ωB97M-V/SMD//B3LYP-D4 run on aqueous silicon–hydrogen bond oxidation in the Si(GeH₃)(SiH₃)₂–H cluster model of SiGe with H₂O₂ as the oxidant, microsolvated by 3 additional waters, 1 mol/L etchant, concerted oxidation (remark: this method missed its lab check; probably too high, as this functional overestimates saddles with a long O-O bond) finished: Gibbs free energy of activation relative to the separated reactants at 25 °C (Si–O and H–O forming, Si–H and O–O breaking, 4 H transferred) = 181.1 kJ/mol
optB88-vdW//rev-vdW-DF2 run on CH₃C(O)O(ads) on Mo(110) (remark: the same calculation in rev-vdW-DF2 missed its lab check) finished: energy of formation from CH₄(g), H₂O(g) and H₂(g) = 0.03 eV
LAK on r2SCAN geometries run on amorphous 1:2:1 indium-gallium-zinc oxide, O atom (bonded to 2 In and 1 Ga; 2.96 Å from the defect) at an O vacancy holding one H (charge -1; as H on metal; the missing O was bonded to 1 In, 2 Ga and 1 Zn; nearest metals Ga at 1.8 Å, In at 2.0 Å, In at 2.2 Å, Zn at 2.5 Å and In at 3.2 Å) (remark: such values missed their lab check; a learned potential made the glass; the structure isn't a minimum in HSE06; metals trap two of the electrons, and in HSE06 such forms are almost never as stable as charge +1) finished: nuclear quadrupole coupling constant C_Q of ¹⁷O = 3.48 MHz
HSE06 run on monoclinic InGaZnO₄ (P2/m), Fᵢ–Si_Ga pair, Ga and Zn ordered in rows, charge +1, spin 1/2, about C1 symmetry, nucleus: In with 6 O at 2.15 to 2.25 Å, 4.93 Å from the atom with the most spin (remark: a lower, rearranged state exists; the isotropic part lacks core polarization) finished: isotropic hyperfine coupling constant a_iso for ¹¹⁵In = -10.1 MHz, axial component of the ¹¹⁵In hyperfine tensor, (A∥ − a_iso)/2 = -0.21 MHz
r2SCAN on r2SCAN+rVV10 geometries run on chlorine-passivated Si(100)-2×1 surface with a single Cl on every dimer atom, surface Si atom (bonded to Cl and 2 Si, and to O of the adsorbate; 1.9 Å below the adsorbate-free surface's top heavy atom) beside reacted acetone (inserted into a surface Si-Si bond), θ = 0.85 nm⁻² (remark: other products may be lower) finished: Bader atomic charge q(Si) in the electronic ground state = 1.43 e, final-state Bader charge of Si, including the core-hole charge = 0.65 e
transition-state theory on rev-vdW-DF2//r2SCAN+rVV10 run on OH-terminated α-cristobalite SiO₂(101), 4.9 single SiOH/nm², reaction O-Hf(NEt2)3* + NH3 → O-Hf(NH2)(NEt2)2* + HNEt2 (co-reactant's ligand exchange; following O-H* + Hf(NEt2)4 → O-Hf(NEt2)3* + HNEt2; the grafted Hf is bonded to one O and one OH of the surface), 1.63 nm² simulation cell (remark: r2SCAN+rVV10 missed its lab check on barriers; a higher saddle may lie on the way; a lower path may exist) finished: log k (base 10, s⁻¹) referenced to the adsorbed state, T = 300 °C = 3.8, log k (base 10, s⁻¹) referenced to the adsorbed state, T = 400 °C = 5.2
r2SCAN+rVV10 run on 2H-WSe₂ (P6₃/mmc), As_W center finished: Bader charge on As for defect charge state q = 0 = 0.43 e, Bader charge on As for defect charge state q = -1 = 0.43 e
r2SCAN-D4/SMD//B3LYP-D4 run on aqueous Si-Si hydrolysis in SiGe modeled as the SiH₂(OH)-Si(GeH₃)₃ cluster, associative reaction in pure water with 3 more waters included explicitly, alternative to the lowest route found (remark: this method missed its lab check) finished: maximum Gibbs energy rise from the reactants or any minimum to a later transition state at 25 °C = 81.2 kJ/mol